Q: What does an independent-particle absorption spectrum (r²SCAN+rVV10, shifted to G0W0's gap) give for spinel Sc₂ZnS₄ (gap: G0W0, wavelength: 589, thickness: 500)?
A: The computed blueshift of the optical absorption onset from the electronic band gap is 1.06 eV, the n(589 nm) is 2.63 and the Δn at 589 nm is 0.000.

Q: What does an independent-particle absorption spectrum (r²SCAN, shifted to HSE06's gap) give for EuB₂O₃F₂ (space group P31m, No. 157) (gap: HSE06, wavelength: 589, thickness: 500)?
A: The computed blueshift of the optical absorption onset from the electronic band gap is 0.30 eV, the polarization-dependent absorption edge shift is 0.03 eV, the linear absorption coefficient at a wavelength of 589 nm is 0.00 per μm, the photovoltaic efficiency limit for an absorber thickness of 500 nm is 0.0 %, the n(589 nm) is 1.67 and the Δn at 589 nm is 0.008.

Q: What does an independent-particle absorption spectrum (r²SCAN+rVV10, shifted to HSE06's gap) give for vacancy-ordered double perovskite rubidium hexabromoplatinate (gap: HSE06, wavelength: 589, thickness: 500)?
A: The computed blueshift of the optical absorption onset from the electronic band gap is 0.65 eV, the n(589 nm) is 2.29 and the Δn at 589 nm is 0.000.

Q: What does an independent-particle absorption spectrum (r²SCAN+D4, shifted to HSE06's gap) give for bismuth tellurochloride (space group P6₃mc, No. 186) (gap: HSE06, wavelength: 589, thickness: 500)?
A: The computed blueshift of the optical absorption onset from the electronic band gap is 0.32 eV, the polarization-dependent absorption edge shift is 0.44 eV, the linear absorption coefficient at a wavelength of 589 nm is 0.91 per μm and the photovoltaic efficiency limit for an absorber thickness of 500 nm is 18.5 %.

Task: estimate the an independent-particle absorption spectrum (r²SCAN, shifted to HSE06's gap) result for Cu₆NaRbS₄ (space group P1̄, No. 2) (gap: HSE06, wavelength: 589, thickness: 500).
Answer: computed blueshift of the optical absorption onset from the electronic band gap 0.09 eV, n(589 nm) 2.94 and Δn at 589 nm 0.154

Q: What does an independent-particle absorption spectrum (r²SCAN, shifted to HSE06's gap) give for RhNa₃H₄ (space group I4/mmm, No. 139) (gap: HSE06, wavelength: 589, thickness: 500)?
A: The computed blueshift of the optical absorption onset from the electronic band gap is 0.01 eV, the polarization-dependent absorption edge shift is 0.30 eV, the linear absorption coefficient at a wavelength of 589 nm is 8.83 per μm, the photovoltaic efficiency limit for an absorber thickness of 500 nm is 31.2 %, the n(589 nm) is 2.65 and the Δn at 589 nm is 0.597.

Q: What does an independent-particle absorption spectrum (r²SCAN, shifted to HSE06's gap) give for Eu2SiO4 (space group C2/m) (gap: HSE06, wavelength: 589, thickness: 500)?
A: The computed blueshift of the optical absorption onset from the electronic band gap is 0.12 eV, the polarization-dependent absorption edge shift is 0.15 eV, the linear absorption coefficient at a wavelength of 589 nm is 0.00 per μm and the photovoltaic efficiency limit for an absorber thickness of 500 nm is 15.3 %.

Q: What does an independent-particle absorption spectrum (r²SCAN+rVV10, shifted to HSE06's gap) give for ScHCl2 (space group P63/mmc) (gap: HSE06, wavelength: 589, thickness: 500)?
A: The computed blueshift of the optical absorption onset from the electronic band gap is 0.03 eV, the polarization-dependent absorption edge shift is 0.28 eV, the linear absorption coefficient at a wavelength of 589 nm is 0.00 per μm, the photovoltaic efficiency limit for an absorber thickness of 500 nm is 0.0 %, the n(589 nm) is 2.18 and the Δn at 589 nm is 0.196.

Q: What does an independent-particle absorption spectrum (r²SCAN+rVV10, shifted to HSE06's gap) give for Bi₄Se₃S₃ (space group P2₁/m, No. 11) (gap: HSE06, wavelength: 589, thickness: 500)?
A: The computed blueshift of the optical absorption onset from the electronic band gap is 0.18 eV, the polarization-dependent absorption edge shift is 0.36 eV, the linear absorption coefficient at a wavelength of 589 nm is 7.12 per μm, the photovoltaic efficiency limit for an absorber thickness of 500 nm is 24.9 %, the n(589 nm) is 4.93 and the Δn at 589 nm is 0.739.

Task: estimate the an independent-particle absorption spectrum (r²SCAN+rVV10, shifted to HSE06's gap) result for LaRbTe₄ (space group P4/nbm, No. 125) (gap: HSE06, wavelength: 589, thickness: 500).
Answer: computed blueshift of the optical absorption onset from the electronic band gap 0.91 eV, polarization-dependent absorption edge shift 0.20 eV, linear absorption coefficient at a wavelength of 589 nm 6.86 per μm, photovoltaic efficiency limit for an absorber thickness of 500 nm 10.8 %, n(589 nm) 4.02 and Δn at 589 nm 1.770

Q: What does an independent-particle absorption spectrum (r²SCAN+D4, shifted to HSE06's gap) give for CdY₂SeS₃ (space group R3̄m, No. 166) (gap: HSE06, wavelength: 589, thickness: 500)?
A: The computed blueshift of the optical absorption onset from the electronic band gap is 0.35 eV, the polarization-dependent absorption edge shift is 0.98 eV, the linear absorption coefficient at a wavelength of 589 nm is 0.90 per μm and the photovoltaic efficiency limit for an absorber thickness of 500 nm is 15.2 %.

Task: estimate the an independent-particle absorption spectrum (r²SCAN+rVV10, shifted to G0W0's gap) result for Mg₂NaPBr₂ (space group P3̄m1, No. 164) (gap: G0W0, wavelength: 589, thickness: 500).
Answer: computed blueshift of the optical absorption onset from the electronic band gap 0.11 eV, n(589 nm) 2.04 and Δn at 589 nm 0.112

Q: What does an independent-particle absorption spectrum (r²SCAN, shifted to HSE06's gap) give for ZnMg₂P₂ (space group P3̄m1, No. 164) (gap: HSE06, wavelength: 589, thickness: 500)?
A: The computed blueshift of the optical absorption onset from the electronic band gap is 1.10 eV, the polarization-dependent absorption edge shift is 0.01 eV, the linear absorption coefficient at a wavelength of 589 nm is 0.00 per μm and the photovoltaic efficiency limit for an absorber thickness of 500 nm is 6.3 %.

Task: estimate the an independent-particle absorption spectrum (r²SCAN, shifted to HSE06's gap) result for AgLiF₄ (space group C2/m, No. 12) (gap: HSE06, wavelength: 589, thickness: 500).
Answer: computed blueshift of the optical absorption onset from the electronic band gap 0.32 eV, polarization-dependent absorption edge shift 0.27 eV, linear absorption coefficient at a wavelength of 589 nm 0.00 per μm, photovoltaic efficiency limit for an absorber thickness of 500 nm 2.3 %, n(589 nm) 1.83 and Δn at 589 nm 0.555

Q: What does an independent-particle absorption spectrum (r²SCAN, shifted to HSE06's gap) give for CaPtC₂N₂ (space group C2/m, No. 12) (gap: HSE06, wavelength: 589, thickness: 500)?
A: The computed blueshift of the optical absorption onset from the electronic band gap is 0.02 eV, the polarization-dependent absorption edge shift is 0.97 eV, the linear absorption coefficient at a wavelength of 589 nm is 18.82 per μm, the photovoltaic efficiency limit for an absorber thickness of 500 nm is 32.3 %, the n(589 nm) is 2.44 and the Δn at 589 nm is 0.638.

Task: estimate the an independent-particle absorption spectrum (r²SCAN+rVV10, shifted to G0W0's gap) result for AlAgP₂Se₆ (space group P3̄1c, No. 163) (gap: G0W0, wavelength: 475, thickness: 500).
Answer: computed blueshift of the optical absorption onset from the electronic band gap 0.55 eV, n(475 nm) 3.32 and Δn at 475 nm 0.926

Task: estimate the an independent-particle absorption spectrum (r²SCAN+U, shifted to HSE06's gap) result for Ba8Mn13Pd3O40 (space group P2/m) (gap: HSE06, wavelength: 589, thickness: 500).
Answer: computed blueshift of the optical absorption onset from the electronic band gap 0.63 eV, n(589 nm) 2.41 and Δn at 589 nm 0.246

Q: What does an independent-particle absorption spectrum (r²SCAN+rVV10, shifted to HSE06's gap) give for TaCa₂TlO₆ (space group P2₁/c, No. 14) (gap: HSE06, wavelength: 589, thickness: 500)?
A: The computed blueshift of the optical absorption onset from the electronic band gap is 0.45 eV, the polarization-dependent absorption edge shift is 0.01 eV, the linear absorption coefficient at a wavelength of 589 nm is 0.00 per μm, the photovoltaic efficiency limit for an absorber thickness of 500 nm is 0.0 %, the n(589 nm) is 2.16 and the Δn at 589 nm is 0.038.

Task: estimate the an independent-particle absorption spectrum (r²SCAN, shifted to G0W0's gap) result for fresnoite (TiBa₂Si₂O₈) (gap: G0W0, wavelength: 589, thickness: 500).
Answer: computed blueshift of the optical absorption onset from the electronic band gap 0.07 eV, n(589 nm) 1.71 and Δn at 589 nm 0.051
Experiment gives TiBa2Si2O8 (P4bm) a refractive index of 1.775 (fresnoite) and a size of the birefringence of 0.01 (fresnoite, single crystal, at 589 nm, synthetic).

Task: estimate the an independent-particle absorption spectrum (r²SCAN, shifted to HSE06's gap) result for BiPbCsF₆ (space group P1̄, No. 2) (gap: HSE06, wavelength: 589, thickness: 500).
Answer: computed blueshift of the optical absorption onset from the electronic band gap 0.18 eV, n(589 nm) 1.71 and Δn at 589 nm 0.010

Q: What does an independent-particle absorption spectrum (r²SCAN, shifted to HSE06's gap) give for rubidium tetrafluoroborate (space group I4₁/amd, No. 141) (gap: HSE06, wavelength: 280, thickness: 500)?
A: The computed blueshift of the optical absorption onset from the electronic band gap is 0.79 eV, the polarization-dependent absorption edge shift is 0.05 eV, the linear absorption coefficient at a wavelength of 280 nm is 0.00 per μm, the photovoltaic efficiency limit for an absorber thickness of 500 nm is 0.0 %, the n(280 nm) is 1.38 and the Δn at 280 nm is 0.000.
When RbBF4 (Pnma) is measured, the refractive index is 1.333 (at 589 nm).

Q: What does an independent-particle absorption spectrum (r²SCAN, shifted to HSE06's gap) give for PdAg₂Cl₅ (space group P1̄, No. 2) (gap: HSE06, wavelength: 589, thickness: 500)?
A: The computed blueshift of the optical absorption onset from the electronic band gap is 0.06 eV, the polarization-dependent absorption edge shift is 0.46 eV, the linear absorption coefficient at a wavelength of 589 nm is 29.04 per μm, the photovoltaic efficiency limit for an absorber thickness of 500 nm is 20.1 % and the Δn at 589 nm is 1.730.

Q: What does an independent-particle absorption spectrum (r²SCAN+D4, shifted to HSE06's gap) give for AsN₃S₂₀Cl₄ (space group P1, No. 1) (gap: HSE06, wavelength: 589, thickness: 500)?
A: The computed blueshift of the optical absorption onset from the electronic band gap is 0.82 eV, the polarization-dependent absorption edge shift is 0.86 eV, the linear absorption coefficient at a wavelength of 589 nm is 0.03 per μm, the photovoltaic efficiency limit for an absorber thickness of 500 nm is 6.6 %, the n(589 nm) is 2.19 and the Δn at 589 nm is 0.226.

Q: What does an independent-particle absorption spectrum (r²SCAN, shifted to HSE06's gap) give for bismuth dioxide (space group C2/c, No. 15) (gap: HSE06, wavelength: 589, thickness: 500)?
A: The computed blueshift of the optical absorption onset from the electronic band gap is 0.22 eV, the polarization-dependent absorption edge shift is 0.40 eV, the linear absorption coefficient at a wavelength of 589 nm is 0.00 per μm, the photovoltaic efficiency limit for an absorber thickness of 500 nm is 15.3 %, the n(589 nm) is 2.76 and the Δn at 589 nm is 0.189.